- ZnMgS2 in P-4m2, #115: LDA calculated direct gap Eg,dir 2.591 eV